crystal & case & functional & remark & result \\
\hline
Ti_Zr in an amorphous-ZrO2 stack between TiN(001) electrodes carrying 5.2×10¹⁴ additional O per cm² & N = 8.6×10¹³ cm⁻², 2.3 Å from the electrode's outermost plane at interface 1, site with 1 N and 6 O bonds & LAK & one site in one model & defect-to-electrode electron transfer (Bader charge analysis) -0.04; QTAIM atomic charge of Ti 2.36 e \\
Si on Ta's site in a stack of amorphous Ta2O5 between TiN(001) electrodes with 5.2 more O per nm² & 2.7 Å from the electrode's outer plane at interface 1, at a site bonded to 1 N + 6 O, 8.6×10¹³ per cm² & DFT (r2SCAN) & one site in one model & defect-to-electrode electron transfer (Bader charge analysis) -0.48; distance from the Si atom to its nearest bonded neighbour, O 1.650 angstrom; QTAIM atomic charge of Si 3.32 e \\
interstitial N in the stack Mo(110)/amorphous Al2O3/Mo(110), with 6.2 additional O/nm² & 6.8 Å from the outermost electrode plane at interface 1, in a-Al2O3, 8.9×10¹³ cm⁻² & DFT (r2SCAN) & one site in one model; a level is partly filled, so the charge isn't a whole one & defect-to-electrode electron transfer (Bader charge analysis) -1.21; QTAIM atomic charge of N -2.25 e \\
C_i in a supercell of a-Al2O3 between TiN(001) electrode slabs with an added 5.2 O per nm² & d = 1.9 Å from the electrode's outermost plane, interface 1, 8.6×10¹³ cm^-2 & DFT-PBEsol & one site in one model & defect-to-electrode electron transfer (Bader charge analysis) 0.63; QTAIM atomic charge of C 0.96 e \\